[GGA-PBEsol] diffusion of the pair of substitutional P and a vacancy on Al sites along the coincidence interface of Al3Sc(111) with Ti-terminated TiN(111), 1:4 lattice match, 0° rotation, strains of -3.4% and -3.4% in TiN (remark: the same calculation in r2SCAN missed its lab check; an idealized interface): segregation energy from the same defect in bulk Al3Sc (negative if bound) = -0.54 eV
[GGA-PBEsol] diffusion of the pair of substitutional Ta and a vacancy on Al sites along the coincidence interface of Al3Sc(111) with O-terminated α-quartz SiO2(0001), matched at 3:4 surface cells, rotated by 30°, SiO2 strained by 1.7% and 1.7% (remark: the same calculation in r2SCAN missed its lab check; an idealized interface; a lower structure may exist): segregation energy from the same defect in bulk Al3Sc (negative if bound) = -2.09 eV
[r2SCAN meta-GGA] diffusion of the pair of substitutional W and a vacancy on Al sites along the Σ3 (112)[1-10] symmetric tilt grain boundary in L12 Al3Sc (remark: not checked against measurements): segregation energy from the same defect in bulk Al3Sc (negative if bound) = -1.35 eV